When the (130) surface of NiCuAl (Cmcm) (no spin) is calculated with RPBE, the surface energy is 1.56 J/m². We ran DFT (r2SCAN) on the (11-1) surface of CaRh3 (C2/m) and found that its surface energy is 1.68 J/m². When the tetragonal ZnCu2GeTe4(110) surface (I-4, #82) is calculated with r²SCAN+rVV10, the surface energy is 0.55 J/m². We ran DFT (r2SCAN) on a (21-30) slab of hexagonal Sr2Pt3In4 intermetallic (P-62m, #189) and found that its surface energy is 0.92 J/m². When the (21-1) surface of Ta11RuSi24 (C2) is calculated with DFT (r2SCAN), the surface energy is 2.00 J/m². We ran DFT (r2SCAN) on a (10-11) slab of rhombohedral YBi3O6 (yttrium bismuth oxide) (R-3, #148) and found that its surface energy is 0.45 J/m². We ran DFT (PBEsol) on the L12 Zn3Nb(100) surface and found that its surface energy is 2.09 J/m². We ran DFT (r2SCAN) on the monoclinic RhSi29N40(001) surface (Pm, #6) (remark: may be polar) and found that its surface energy is 2.45 J/m². We ran DFT (r2SCAN) on a (10-1) slab of monoclinic Nd5Ta2O12 (neodymium tantalum oxide) (C2/m, #12) and found that its surface energy is 1.11 J/m². We ran DFT (r2SCAN) on the scheelite-type TcAgO4(101) surface (I4_1/a, #88) and found that its surface energy is 0.27 J/m². We ran DFT (r2SCAN) on a (100) slab of cubic Ba3Ir4In4 intermetallic (I-43m, #217) and found that its surface energy is 0.99 J/m². When a (023) slab of orthorhombic LaI3 (lanthanum iodide) (Cmcm, #63) is calculated with r²SCAN+rVV10, the surface energy is 0.22 J/m². We ran r²SCAN+U on the monoclinic Mn2Ge3O8(100) surface (C2/m, #12) and found that its surface energy is 0.84 J/m². When the trigonal InSiTe3(10-13) surface (P-31m, #162) is calculated with DFT (r2SCAN), the surface energy is 0.12 J/m². We ran RPBE on the (110) surface of Pt5ZnAl2 (Cmmm) and found that its surface energy is 1.50 J/m². When the tetragonal Na16Rb8Sb7AsSe32(301) surface (I-42m, #121) is calculated with DFT (r2SCAN) (remark: perhaps lowered by a distortion), the surface energy is 0.30 J/m². When a (20-23) slab of hexagonal CaGa2 intermetallic (P6_3/mmc, #194) is calculated with DFT (r2SCAN), the surface energy is 1.04 J/m². We ran DFT (r2SCAN) on a (11-21) slab of hexagonal Y3Ni2In3 intermetallic (P-62m, #189) (no spin) and found that its surface energy is 1.11 J/m². We ran DFT (r2SCAN) on a (102) slab of monoclinic Sc2NbCrC3 (scandium niobium chromium carbide) (C2/m, #12) and found that its surface energy is 1.76 J/m². When the (0001) surface of LiBC (P-6m2) is calculated with DFT (r2SCAN), the surface energy is 1.18 J/m². When a (010) slab of monoclinic Ca11Al14O32 (calcium aluminum oxide) (C2, #5) is calculated with DFT (r2SCAN) (remark: may be polar), the surface energy is 1.39 J/m². We ran r²SCAN+rVV10 on a (001) slab of tetragonal Cu2MgSnS4 (copper magnesium tin sulfide) (I-42m, #121) (remark: may be polar) and found that its surface energy is 1.25 J/m². We ran DFT (r2SCAN) on the hexagonal V5Si3B(21-30) surface (P6_3/mcm, #193) and found that its surface energy is 2.69 J/m². When a (010) slab of monoclinic Li2Ta3N5 (lithium tantalum nitride) (C2/m, #12) is calculated with DFT (r2SCAN), the surface energy is 1.22 J/m². We ran DFT (r2SCAN) on a (20-21) slab of hexagonal Zr4AlN2 (zirconium aluminum nitride) (P6_3/mmc, #194) and found that its surface energy is 1.79 J/m². We ran DFT (r2SCAN) on the tetragonal Cu7NaP8N16(123) surface (I-4, #82) (remark: may be polar) and found that its surface energy is 1.63 J/m². When a (210) slab of cubic Hf7WN8 (hafnium tungsten nitride) (Fm-3m, #225) is calculated with r²SCAN+rVV10, the surface energy is 2.57 J/m². When the (110) surface of ZrCo7Pd24 (Pm-3m) is calculated with DFT (r2SCAN), the surface energy is 1.77 J/m². We ran DFT (r2SCAN) on a (001) slab of tetragonal Ca5Au3 intermetallic (I4/mcm, #140) and found that its surface energy is 0.58 J/m². When a (221) slab of cubic Li2PdSb (lithium palladium antimonide) (Fm-3m, #225) is calculated with r²SCAN+rVV10, the surface energy is 0.70 J/m². We ran r²SCAN+U on the (01-1) surface of Ba8Ca7HgMo8F56 (P1) (remark: may be polar) and found that its surface energy is 0.49 J/m². We ran DFT (r2SCAN) on the monoclinic Al2Li2Se3S(30-1) surface (C2, #5) and found that its surface energy is 0.62 J/m².